Calculated properties

C14H4Se12 (P-1) by DD-r2SCANH -> computed energy gap 2.19 eV